Computed values

DFT-r2SCAN gives the (101) surface of LiLu2O2(BO3) in Pbam a surface energy of 1.06 J/m2. DFT-r2SCAN gives a Pt6GaAl(211) slab in Fm-3m a surface energy of 1.91 J/m2. DFT-r2SCAN predicts that a SrZrTeO6(2-1-12) slab in P312 has a surface energy of 0.98 J/m2. DFT-r2SCAN predicts that a MgNbB4(011) slab in Immm has a surface energy of 2.54 J/m2. DFT-r2SCAN gives the (40-1) surface of Cu7S3Cl4 in Cm a surface energy of 0.20 J/m2. r²SCAN+rVV10 predicts that a ZnGaNOF6(101) slab in Pnma has a surface energy of 0.54 J/m2. DFT-r2SCAN predicts that a CeBi6O12(-321) slab in P1 has a surface energy of 0.47 J/m2. DFT-r2SCAN gives a LaInSn3Se5(10-17) slab in R3m (remark: perhaps lowered by a distortion) a surface energy of 0.26 J/m2.